Mg3MnO4 in I4/mmm was studied in r2SCAN+U, where its modulus of rigidity equals 111 GPa and its Young modulus equals 271 GPa.